Simulation summary

Hf5Ti5Sn6 (space group Amm2, #38) | DFT (r2SCAN) | volume: 20.2 Å³/atom
LaNiPdAs2 (space group P4/nmm) | DFT (r2SCAN) | calculated band gap: 0.00 eV
Nd2MgNi2 (space group P4/mbm, #127) | DFT (r2SCAN) | absorption of a small sphere in water (400 to 700 nm): 16 μm²/μm³ | absorption of a small sphere in water (700 to 1350 nm): 4.5 μm²/μm³
ZrTaCu (space group P4/nmm) | DFT (r2SCAN) | mean Bader basin volume (Zr): 15.4 Å³ | mean Bader basin volume (Ta): 20.5 Å³ | mean Bader basin volume (Cu): 16.6 Å³
Mg7Zr (space group I4/mmm) | DFT (r2SCAN) | states at the Fermi level per eV per atom of its element (Zr 4d): 1.76
cubic double perovskite Sr2MnWO6 | r2SCAN+U | nearest neighbours (W–O): 1.91 Å | nearest neighbours (Mn–O): 2.11 Å | nearest neighbours (Sr–O): 2.85 Å
Ba3Pb2(BO3)3Br (space group C2221, #20) | DFT (r2SCAN) | electron mass (along b): 1.6 m_e | electron mass (along c): 3.7 m_e | electron mass (along a): 25 m_e
Hf2ZnAl3 (space group P63/mmc, #194) | DFT (r2SCAN) | electrons per atom (filled shells, Hf 5d): 3.3 | band centre from the Fermi level (filled shells, Hf 5d): -1.79 eV | electrons per atom (filled shells, Zn 3d): 9.9 | band centre from the Fermi level (filled shells, Zn 3d): -7.74 eV | electrons per atom (filled shells, Al 3p): 2.5 | band centre from the Fermi level (filled shells, Al 3p): -3.71 eV
Dy-BTC (C9H3DyO6) | r2SCAN+rVV10 | nearest neighbours (H–C): 1.08 Å | nearest neighbours (C–O): 1.26 Å | nearest neighbours (C–C): 1.39 Å | nearest neighbours (Dy–O): 2.24 Å
KAgHfS3 (space group P21/m, #11) | DFT (r2SCAN) | mean electron effective mass: 0.88 m_e
CrMn6SnN2 (space group P4/mmm, #123) | DFT (r2SCAN) | nearest neighbours (Cr–N): 1.98 Å | nearest neighbours (Mn–N): 1.99 Å | nearest neighbours (Mn–Mn): 2.80 Å | nearest neighbours (Mn–Sn): 2.88 Å
Co2Pd (space group P-3m1, #164) | DFT (r2SCAN) | nearest neighbours (Co–Co): 2.41 Å | nearest neighbours (Pd–Pd): 2.61 Å